Computed values

crystal; symmetry; system; method; energy of substitution [eV]
Ag3 Sr7; P6_3mc; indium dopant on a silver site (InAg), 1 in every 12 substituted; GGA-PBEsol; -0.19
wolframite-type InVO4; P2/c; Ge substituting for In, 1 in 4; GGA-PBEsol; 0.57